rhombohedral F6 Na1 Sn2 Tl1 [R3, No. 146] was studied in r²SCAN+rVV10 shifted to the HSE06 gap, where its ordinary refractive index at 589 nm equals 1.79 and its refractive index at 589 nm for light polarized along c equals 1.80.

Within r²SCAN+U shifted to the HSE06 gap, monoclinic F6 Fr1 W1 [C2/c, No. 15] is found to have a b-axis refractive index at 589 nm of 1.56, a 589 nm refractive index along an indicatrix axis inclined at 27° to a of 1.57 and a refractive index at 589 nm at 18° to the c axis of 1.58.

Within r²SCAN shifted to the HSE06 gap with spin–orbit coupling, Li2BaPa2O7 [I4/mmm] is found to have an ordinary refractive index at 589 nm of 1.94 and a refractive index at 589 nm for light polarized along c of 1.99.

orthorhombic Bi2 Na8 Te1 [Immm, No. 71] was studied in r²SCAN+rVV10 shifted to the HSE06 gap, where its refractive index along the a axis at 589 nm equals 3.43, its b-axis refractive index at 589 nm equals 3.77 and its refractive index at 589 nm for light polarized along c equals 3.47.

Within r²SCAN shifted to the HSE06 gap, SrHfO3 [R-3c] is found to have an ordinary refractive index at 589 nm of 1.99 and a refractive index at 589 nm for light polarized along c of 1.97.

Within r²SCAN+U shifted to the HSE06 gap, orthorhombic Ni1 O9 P2 W1 [Pnma, No. 62] is found to have a refractive index along the a axis at 589 nm of 1.99, a b-axis refractive index at 589 nm of 1.83 and a refractive index at 589 nm for light polarized along c of 1.88.

orthorhombic Ir1 Sb1 Se1 [Pca2$_1$, No. 29] was studied in r²SCAN shifted to the HSE06 gap, where its refractive index along the a axis at 589 nm equals 4.60, its b-axis refractive index at 589 nm equals 4.70 and its refractive index at 589 nm for light polarized along c equals 4.70.

CsPO2N2H4 [P43212] was studied in r²SCAN shifted to the HSE06 gap, where its ordinary refractive index at 589 nm equals 1.63 and its refractive index at 589 nm for light polarized along c equals 1.62.